Simulation summary

PbSnSe2 (R-3m), (11-20) surface, 4.3 Å film by HSE → calculated band gap E_g 1.8 eV
NiAs-type aluminum arsenide (P6_3/mmc, No. 194) by OFR2 → mean density of states in a window of roughly ±0.4 eV centred on E_F 0.223 states/eV per atom
(010)-oriented TlK2Br3 surface (Immm, No. 71), film thickness 6.5 Å by PET-OMat-S (machine-learned potential) → surface energy per unit area 0.1 J m⁻²
DyAl (Pm-3m), (110) surface, 5.0 Å film by HSEsol → E_vac − E_F 3.1 eV
(101)-oriented Rh3Si surface (I4/mcm, No. 140), film thickness 8.6 Å by MACE-MPA-0 (machine-learned potential) → surface energy per unit area 2.0 J m⁻²
ordered PtS1.5Se0.5, ultrathin sheet by r²SCAN → unit-cell parameter a 3.576 Å, b-axis lattice constant 12.39 Å, geometric thickness (center to center of the outermost atoms) 2.870 Å
(100)-oriented SnCu2Sc2 surface (P4/mbm, No. 127), film thickness 7.1 Å by GGA-PBEsol → E_vac − E_F 3.6 eV
Mo2TaB2 (P4/mbm, No. 127) by r²SCAN → unit-cell parameter a 6.099 Å, lattice constant c 3.176 Å
CsAuZnSe2 (C2/m), neutral Zn vacancy, 30-atom cell by DFT-LDA (remark: doubtful: the moment doesn't fit the electron count, so bands are partly filled on this k-mesh) → net spin magnetic moment per cell 1.484 Bohr magnetons, largest atomic spin magnetic moment 0.274 Bohr magnetons
AlB3N4 (P-43m), neutral Al vacancy, 64-atom cell by r²SCAN → average outward displacement of the defect's nearest neighbors -0.018 Å, largest atomic shift in the host crystal 0.056 Å
U2N3 (uranium sesquinitride) (P-3m1, No. 164), Zr substituting for U (Zr_{U}), 1-in-12 replacement by GGA-PBEsol → unit-cell parameter a 3.646 Å, lattice constant c 5.653 Å, mean distance between the dopant and its 7 nearest neighbours 2.331 Å, atomic volume change ΔΩ/Ω_0 -0.969 %
SnS2 (tin disulfide) (R-3m, No. 166), ultrathin sheet, 1-layer-thick film by PBEsol+D3(BJ) → average electron effective mass 0.36 m₀
Al4CuNiW2 (Pmmm, No. 47) by HISS+SOC → mean density of states in a window of roughly ±0.4 eV centred on E_F 0.324 states/eV per atom
Cr4SrSe8 (R-3m, No. 166), vanadium substituting for Cr (site 1 of 2), 1-in-8 replacement by PBEsol+DMFT → largest local d moment surviving at long times in the paramagnet 2.988 Bohr magnetons, largest instantaneous d-shell magnetic moment 3.258 Bohr magnetons
Rh3ScC (Pm-3m, No. 221), neutral interstitial O atom (O_{i}), 35-atom supercell by r²SCAN → calculated energy gap between occupied and unoccupied states 0.000 eV
B2 ScAg (Pm-3m), (110) surface, 14.4 Å film by r²SCAN → E_vac − E_F 3.7 eV